| Formula | Symmetry | System | Theory | Remark | Result |
|---|---|---|---|---|---|
| CdPb4Se5 | I4/mmm | - | DFT-LDA | - | formation energy from the elements -0.55 eV atom⁻¹ |
| HfNi2Zn | P4/mmm | - | DFT-LDA | - | C13 166.5 GPa; C33 274.5 GPa; C44 67.49 GPa; isotropic Poisson ratio (VRH) 0.362; isotropic aggregate VP 4.830 km/s; vt (polycrystal) 2.246 km/s |
| trigonal Na2CdSTe | P3m1 | - | PET-OMat-S (machine-learned potential) | - | wavenumber of the lowest-lying optical phonon at the Brillouin zone centre (negative if imaginary) 70.57 cm^-1 |
| orthorhombic Al2TaC2 | Imm2 | - | PET-OMAD-S (machine-learned potential) | - | configurational energy (C2/c ordering taken as zero) 12.94 meV atom⁻¹ |
| PtIrNi | P3m1 | on the lattice of PtCoNi | r2SCAN meta-GGA | - | density of electronic states g(E) within roughly 0.2 eV on either side of the Fermi level 1.475 states/eV per atom |
| MgZrO3 | Amm2 | - | DFT (PBEsol) | - | formation energy from the elements -2.83 eV atom⁻¹ |
| tetragonal VFe3 | I4/mmm | - | r2SCAN meta-GGA | doubtful | D_calc 7.446 g/cc; mean nearest-neighbour distance 2.441 Å; a-axis lattice constant 3.452 Å; unit-cell parameter c 8.177 Å; average distance from the Fe site to its 12 nearest neighbors 2.597 Å |
| tetragonal Ti4AgAl5 | P4/mmm | under uniaxial strain of +2.4% in the [001] direction | vdW-DF3-opt1 | - | computed electronic band gap 0.00 eV |
| RuPt | P4/mmm | +3.38% shear strain between [001] and [100] | GW (G0W0 from PBE) | - | computed electronic band gap 0.00 eV |
| orthorhombic Y2NiPdGe | Imm2 | - | r2SCAN meta-GGA | - | V/N 19.3 A^3/atom |
| tetragonal Nb5Mo3 | P4/mmm | under uniaxial strain of -2.4% in the [001] direction | r²SCAN+rVV10 | - | density of electronic states g(E) within roughly 0.2 eV on either side of the Fermi level 0.799 states/eV per atom |
| triclinic ordered CuZn0.5Cd0.5GaS3 | P1 | -1.2% (001) biaxial strain | BEEF-vdW | - | electron band mass 0.14 mₑ |
| tetragonal Ti3Cu4 | I4/mmm | (001) plane strained biaxially by +2.4%, remaining dimensions unchanged | r2SCAN meta-GGA | - | magnetic moment 0.06 μ_B/atom |
| Zr2TiPt4Si4 | Immm | - | vdW-DF3-opt2 | - | density of electronic states g(E) within roughly 0.4 eV on either side of the Fermi level 0.401 states/eV per atom |
| trigonal ScTa6Nb2 | P-3m1 | under uniaxial strain of +2% in the [11-20] direction | TM | - | computed electronic band gap 0.00 eV |
| tetragonal MoIrRu3Ni3 | P-4m2 | - | DFT (PBEsol) | - | formation energy from the elements 0.04 eV atom⁻¹ |
| tetragonal Sr2NiO3F | P4/nmm | - | r²SCAN+rVV10 | - | computed electronic band gap 0.00 eV |
| rhombohedral SrPd4O8 | R-3m | -1.5% (0001) biaxial strain | DFT (PBEsol) | - | V/N 14.6 A^3/atom |
| tetragonal OCl2 | I41/amd | - | HSE06+D3 | - | V/N 25.4 A^3/atom |
| tetragonal CoGeOS | P4/nmm | - | LDA (VWN) | - | computed electronic band gap 0.00 eV |
| NbIr2Ru | Cmcm | - | DFT (PBEsol) | - | density of electronic states g(E) within roughly 0.2 eV on either side of the Fermi level 0.715 states/eV per atom |
| rhombohedral MnAl2PbO6 | R3 | - | MACE-MPA-0 (machine-learned potential) | not the ground state; without LO-TO splitting | ω_max(Γ) 636 cm^-1 |
| cubic Sc5AgS8 | F-43m | -0.5% (111) biaxial strain | r2SCAN meta-GGA | - | E_strained − E_unstrained 0.454 meV atom⁻¹; half-trace of the in-plane stress tensor (compression negative) -0.588 GPa |
| monoclinic Ga2Al4P5As | Cm | +1% (001) biaxial strain | r2SCAN meta-GGA | - | V/N 21.0 A^3/atom |
| monoclinic ClF | P21/c | - | HSE06+D3(BJ) | - | computed electronic band gap 3.85 eV |
| TePCl | P3m1 | - | PBEsol+D3 | - | C33 50.45 GPa; C44 22.24 GPa; isotropic Poisson ratio (VRH) 0.249 |
| orthorhombic MnFe3Co2Ni2 | Amm2 | - | MACE-MPA-0 (machine-learned potential) | without LO-TO splitting | ω_max(Γ) 240 cm^-1 |
| monoclinic Hf2Ag2ZnF14 | C2/m | - | mBEEF | doubtful: it includes the strain energy of another functional's geometry | formation energy from the elements -2.95 eV atom⁻¹ |
| IrAuS4 | P2/m | - | r²SCAN+D3(BJ)-ATM+SOC | - | V/N 18.6 A^3/atom |
| monoclinic Ti2Rh2ZnGa | C2/m | - | DFT (PBEsol) | - | reflectance R at λ = 589 nm 52.35 %; k at 589 nm 3.028; n(193 nm) 1.261; k at 193 nm 2.114 |
| tetragonal Ti3Ru2Al | P4/mmm | with the lattice vectors of Ti3Cu2Al | HSE06 hybrid DFT | - | computed electronic band gap 0.00 eV |
| rhombohedral Ga3AlBSb5 | R3m | - | HSE06 hybrid DFT | doubtful: it includes the strain energy of another functional's geometry | formation energy from the elements -0.03 eV atom⁻¹ |